[r2SCAN] Li3RhAl4 [I4/mmm], (102) surface plane: work function Φ = 3.5 eV
[r²SCAN+U] Al4V2O9 [P-3c1] (remark: the magnetic order is undecided): highest magnetic moment on any atom = 1.48 Bohr magnetons
[r2SCAN] TiTaN [P3m1], (0001) surface plane: surface energy per unit area = 3.0 J/m²
[r2SCAN] LaNb4O6 [P4/mmm]: volume = 13 Å^3/atom